r²SCAN run on Be2PN3 (space group Cmc2_1) finished: electrons per atom (filled shells, P 3p) = 1.3, band centre from the valence band top (filled shells, P 3p) = -5.61 eV, electrons per atom (filled shells, N 2p) = 4.3, band centre from the valence band top (filled shells, N 2p) = -3.20 eV
r2SCAN+rVV10 run on Sn3GeSe4 (space group Pmn21) finished: electrons per atom (filled shells, Se 4p) = 4.4, band centre from the valence band top (filled shells, Se 4p) = -3.58 eV
r²SCAN run on lanthanum iridium germanide (LaIr6Ge6) (space group P6/mmm) finished: electrons per atom (filled shells, Ge 4s) = 1.4, band centre from the Fermi level (filled shells, Ge 4s) = -9.45 eV, electrons per atom (filled shells, Ge 4p) = 2.6, band centre from the Fermi level (filled shells, Ge 4p) = -4.45 eV
r²SCAN run on titanium molybdenum germanide (TiMoGe) (space group Pmmn) finished: electrons per atom (filled shells, Ti 3d) = 2.9, band centre from the Fermi level (filled shells, Ti 3d) = -1.75 eV, electrons per atom (filled shells, Mo 4d) = 5.3, band centre from the Fermi level (filled shells, Mo 4d) = -2.96 eV, electrons per atom (filled shells, Ge 4s) = 1.3, band centre from the Fermi level (filled shells, Ge 4s) = -9.49 eV